1. a bilayer of GaSe-type GaInS2 (S-Ga-In-S from the bottom) on HfSe2 in AbC BccB stacking, sites lettered from the bottom, anions in capitals, strained to a common lattice: rev-vdW-DF2 (remark: not checked against measurements) valence band maximum with respect to the top-surface vacuum level -6.025 eV, energy of the conduction band bottom with the top-side vacuum level set to zero -5.533 eV
2. bilayer of boron phosphide on WSSe (Se-W-S from the bottom) in AbA Cb stacking, stacking written from the bottom layer up, anion sites capitalized, lattice mismatch fully accommodated by strain: optB86b-vdW (remark: not checked against measurements) valence band maximum with respect to the top-surface vacuum level -5.333 eV, energy of the conduction band bottom with the top-side vacuum level set to zero -4.397 eV
3. monolayer InTe isostructural with GaSe, on a monolayer of polar Ga2Se3 isostructural with α-In2Se3, √3×√3 on 2×2 cells, rotated by 30°, the polar layer strained to fit, the polar layer's dipole away from GaSe-type InTe, which lies on its sixfold side: r²SCAN+rVV10 (remark: not checked against measurements) valence band maximum relative to the vacuum above (at 0.38 of the way from Γ to M in the supercell's folded zone) -5.640 eV, layer-projected weight of the valence band maximum (VBM) on layer 1 from the bottom 8 %, layer-projected weight of the valence band maximum (VBM) on layer 2 from the bottom 92 %, CBM energy vs. upper vacuum level (supercell Γ point) -4.806 eV, wavefunction weight on layer 1 from the bottom at the conduction band edge E_c 99 %, wavefunction weight on layer 2 from the bottom at the conduction band edge E_c 1 %
4. bilayer of MoSiGeN4 (N-Si-N-Mo-N-Ge-N from the bottom) on MoSiGeN4 (N-Ge-N-Mo-N-Si-N from the bottom) in AbBcBbA CbBaBbC stacking, registry given bottom first, anions in caps: r²SCAN+rVV10 (remark: not checked against measurements) VBM at Γ relative to the vacuum level above -5.785 eV, layer-projected weight of the valence band maximum (VBM) on layer 1 from the bottom 50 %, layer-projected weight of the valence band maximum (VBM) on layer 2 from the bottom 50 %, E_CBM at K w.r.t. the vacuum above the top surface -4.335 eV, wavefunction weight on layer 1 from the bottom at the conduction band edge E_c 50 %, wavefunction weight on layer 2 from the bottom at the conduction band edge E_c 50 %
5. AbC AbC stacking configuration of the parallel CdCl2-on-HfSe2 bilayer, stacking written from the bottom layer up, anion sites capitalized, lattice mismatch fully accommodated by strain: rev-vdW-DF2 (remark: not checked against measurements) valence band maximum with respect to the top-surface vacuum level -5.696 eV, energy of the conduction band bottom with the top-side vacuum level set to zero -5.096 eV
6. ZnBr2/ZrS2 bilayer with CdI2-type ZnBr2 over ZrS2, antiparallel, in AbC BaC stacking, stacking written from the bottom layer up, anion sites capitalized, lattice mismatch fully accommodated by strain: rev-vdW-DF2 with spin-orbit coupling (remark: not checked against measurements) VBM at Γ relative to the vacuum level above -6.538 eV, layer-projected weight of the valence band maximum (VBM) on layer 1 from the bottom 99 %, layer-projected weight of the valence band maximum (VBM) on layer 2 from the bottom 1 %, CBM energy at the M point referenced to the top-surface vacuum level -5.382 eV, wavefunction weight on layer 1 from the bottom at the conduction band edge E_c 99 %, wavefunction weight on layer 2 from the bottom at the conduction band edge E_c 1 %